At the optB88-vdW//r2SCAN+rVV10 level, the reaction MoO2Cl2 → MoO2Cl* + Cl* at a full inhibitor layer of (dimethylamino)trimethylsilane (bound by SiMe3(NMe2) + H* → SiC3H9* + C2H7N; 3.4 per nm²), less one molecule per cell, on amorphous InGaZnO4 with 6.9 OH/nm² (surface cell area 1.16 nm²) (remark: not checked against measurements; one patch of a glass that a learned potential made; the slab has a lower form) shows a reaction energy with the products still adsorbed, referenced to the separated reactants of -1.72 eV.